compound  space group  method  computed band-gap energy [eV]
monoclinic Li2Cu2HfTe4  C2/m  hybrid DFT (HSE06)  0.00
hexagonal Zr6FeSn2  P-62m  DFT (r2SCAN)  0.00
trigonal SrCuAtO6  P312  hybrid DFT (HSE06)  2.76
Ni2IrPt  P4/mmm  DFT (r2SCAN)  0.00